First-principles data

[r2SCAN-D4//ωB97X-D3(BJ)] gas-phase dissociative ionization e⁻ + ZnCl2(PMe3) → ZnCl(PMe3) + Cl⁺ + 2 e⁻ (remark: not checked against measurements): thermochemical threshold at 0 K = 17.67 eV
[rev-vdW-DF2] dissociation of adsorbed H2 into 2 adsorbed H atoms on Rh(111) at an O precoverage of 9.9 nm⁻², 1.01 nm² of surface per periodic cell (remark: not checked against measurements; the search may have missed a lower arrangement of the layer): reaction energy at infinite separation of the adsorbed species = -0.02 eV